First-principles data

monoclinic Al3GaN3As (space group Cm, #8); DFT-PBEsol; average volume per atom: 13.1 Å³ per atom
Hf3Zr2S6Se4 (space group P3m1); r²SCAN+rVV10 (remark: doubtful: it includes the strain energy of another functional's geometry); E_f: -1.74 eV per atom